DFT results

H interstitial in amorphous Ga-Zn-O (Ga:Zn = 1:2) / r²SCAN (remark: a learned potential made the glass; the activation energy is too high, to judge by measurements) / σEm,LR over samples, from the deepest site, q = +1: 0.16 eV